Computed values

## GaInY (space group P3m1, No. 156), same cell size and shape as LaInGa
DFT-r2SCAN results
density of states within about 0.2 eV of the Fermi energy: 0.413 states/eV per atom
avg. Fermi velocity vF: 6.114 10⁵ m/s

## SnZnLi (space group F4̄3m, No. 216)
DFT-r2SCAN results
density of states within about 0.2 eV of the Fermi energy: 0.352 states/eV per atom
avg. Fermi velocity vF: 11.88 10⁵ m/s
Drude ħω_p (rms average over x, y and z): 8.393 eV
ρ0λ averaged over transport directions: 8.525 10⁻¹⁶ Ω m²

## Sc₂C (space group P3̄m1, No. 164), (0001) biaxial strain, ε = -1%
DFT-PBEsol results
density of states within about 0.2 eV of the Fermi energy: 0.873 states/eV per atom
avg. Fermi velocity vF: 2.164 10⁵ m/s
elastic strain energy: 2.675 meV per atom
average in-plane stress (tensile positive): -2.561 GPa

## VMoC₂ (space group P6₃/mmc, No. 194)
DFT-HSE06 results
density of states within about 0.2 eV of the Fermi energy: 0.552 states/eV per atom

## SnPtIrSc (space group I4̄m2, No. 119)
OFR2 results
density of states within about 0.2 eV of the Fermi energy: 0.251 states/eV per atom
avg. Fermi velocity vF: 3.280 10⁵ m/s

## hexagonal SnNi₃, (0001) biaxial strain, ε = +1.6%
DFT-PBEsol results
density of states within about 0.2 eV of the Fermi energy: 0.633 states/eV per atom
elastic strain energy: 6.400 meV per atom
average in-plane stress (tensile positive): 4.920 GPa

## NiAs-type TiS, (101̄0) biaxial strain, ε = -2.4%
DFT-HSE06 results
remark: doubtful: the average over energy may be far from the value at the Fermi level itself, and can even change the other way
density of states within about 0.2 eV of the Fermi energy: 0.316 states/eV per atom

## AlCu₂La (space group R3̄m, No. 166)
DFT-PBEsol results
density of states within about 0.2 eV of the Fermi energy: 0.728 states/eV per atom
avg. Fermi velocity vF: 3.758 10⁵ m/s
GH: 30.48 GPa
modulus of elasticity (Hill average): 81.01 GPa
C11: 152.4 GPa
C12: 55.36 GPa

## ScZnAu4 (space group Cmmm)
DFT-r2SCAN results
density of states within about 0.2 eV of the Fermi energy: 0.446 states/eV per atom
Drude ħω_p (rms average over x, y and z): 5.782 eV
ρ0λ averaged over transport directions: 11.20 10⁻¹⁶ Ω m²

## Mo₂HfTaP₄ (space group Amm2, No. 38), same cell size and shape as TaNbMo₂P₄
DFT-r2SCAN results
density of states within about 0.2 eV of the Fermi energy: 0.277 states/eV per atom

## Pd₂MgSb (space group Fm3̄m, No. 225)
DFT-HSE06 results
density of states within about 0.2 eV of the Fermi energy: 0.239 states/eV per atom
avg. Fermi velocity vF: 10.86 10⁵ m/s

## TiZrSi (space group P6̄2m, No. 189)
SCAN results
density of states within about 0.2 eV of the Fermi energy: 0.611 states/eV per atom

## RhB (space group I4₁md, No. 109)
rev-vdW-DF2 results
density of states within about 0.2 eV of the Fermi energy: 0.354 states/eV per atom
avg. Fermi velocity vF: 3.118 10⁵ m/s

## Al₂Cu₂PtIrTa₂ (space group P4̄m2, No. 115)
DFT-PBEsol results
density of states within about 0.2 eV of the Fermi energy: 0.392 states/eV per atom

## Ru4Zn2SnGe (space group P4/mmm)
r2SCAN+D3(BJ)-ATM results
density of states within about 0.2 eV of the Fermi energy: 0.950 states/eV per atom

## AlB2-type NbB2 (space group P6/mmm), -0.8% biaxial strain in the (10-10) plane
rev-vdW-DF2 results
density of states within about 0.2 eV of the Fermi energy: 0.342 states/eV per atom
avg. Fermi velocity vF: 8.276 10⁵ m/s
elastic strain energy: 2.333 meV per atom
average in-plane stress (tensile positive): -5.071 GPa